Compound & Space group & System & Theory & Result \\
\hline
TiVN$_2$ & R-3m, no. 166 & (10-14) facet, slab: large & the study of adsorption in BEEF-vdW (on RPBE's structures) & standard deviation of the hydrogen adsorption energy over the BEEF-vdW ensemble 0.10 eV \\
Nb$_7$O$_8$ & Cmmm, no. 65 & (010) facet, slab: large & the study of adsorption in BEEF-vdW (on RPBE's structures) & standard deviation of the hydrogen adsorption energy over the BEEF-vdW ensemble 0.18 eV \\
ordered Ta$_{0.5}$Nb$_{0.5}$Si$_2$ & F222, no. 22 & (311) facet, slab: large & the study of adsorption in BEEF-vdW (on RPBE's structures) & standard deviation of the hydrogen adsorption energy over the BEEF-vdW ensemble 0.12 eV \\
Hf5S8 & R-3m & (01-12) surface, slab: large & the study of adsorption in BEEF-vdW (on RPBE's structures) & standard deviation of the hydrogen adsorption energy over the BEEF-vdW ensemble 0.15 eV \\
Ti$_7$TaAu$_8$ & P4mm, no. 99 & (001) facet, slab: large & the study of adsorption in BEEF-vdW (on RPBE's structures) & standard deviation of the hydrogen adsorption energy over the BEEF-vdW ensemble 0.10 eV; σ(E$_{ads}$) of OH from the BEEF-vdW ensemble 0.18 eV; BEEF-vdW ensemble uncertainty in the adsorption energy difference between H and OH 0.21 eV \\
Ni$_7$RhAs$_7$Se$_8$S & P1, no. 1 & (100) facet & the study of adsorption in BEEF-vdW (on RPBE's structures) & standard deviation of the hydrogen adsorption energy over the BEEF-vdW ensemble 0.13 eV; standard deviation of the sulfur adsorption energy over the BEEF-vdW ensemble 0.11 eV; BEEF-vdW error estimate for the adsorption energy of hydrogen relative to that of sulfur 0.14 eV \\
hexagonal niobium disilicide & - & (0001) facet, slab: large & the study of adsorption in BEEF-vdW (on RPBE's structures) & standard deviation of the hydrogen adsorption energy over the BEEF-vdW ensemble 0.08 eV \\
Ti3C2N & Immm & (001) surface, slab: large & the study of adsorption in BEEF-vdW (on RPBE's structures) & standard deviation of the hydrogen adsorption energy over the BEEF-vdW ensemble 0.11 eV \\
Cu$_3$AuZn$_2$ & C2/m, no. 12 & (100) facet, slab: large & the study of adsorption in BEEF-vdW (on RPBE's structures) & standard deviation of the hydrogen adsorption energy over the BEEF-vdW ensemble 0.08 eV; σ(E$_{ads}$) of CO from the BEEF-vdW ensemble 0.11 eV; BEEF-vdW ensemble uncertainty in the adsorption energy difference between H and CO 0.06 eV \\
Y$_2$ZrRu$_2$Ag$_2$ & I4/mmm, no. 139 & (001) facet, slab: large & the study of adsorption in BEEF-vdW (on RPBE's structures) & standard deviation of the hydrogen adsorption energy over the BEEF-vdW ensemble 0.11 eV; σ(E$_{ads}$) of CO from the BEEF-vdW ensemble 0.06 eV; BEEF-vdW ensemble uncertainty in the adsorption energy difference between H and CO 0.11 eV \\
ScTa$_2$C$_3$ & R3m, no. 160 & (10-17) facet & the study of adsorption in BEEF-vdW (on RPBE's structures) & standard deviation of the hydrogen adsorption energy over the BEEF-vdW ensemble 0.10 eV \\
orthorhombic platinum monosilicide & Pnma, no. 62 & (011) facet, slab: large & the study of adsorption in BEEF-vdW (on RPBE's structures) & standard deviation of the hydrogen adsorption energy over the BEEF-vdW ensemble 0.05 eV; σ(E$_{ads}$) of CO from the BEEF-vdW ensemble 0.15 eV; BEEF-vdW ensemble uncertainty in the adsorption energy difference between H and CO 0.10 eV \\